When HgZnSe2 (R3m) is calculated with PET-OMat-S (machine-learned potential), the volume is 27 Å³ per atom.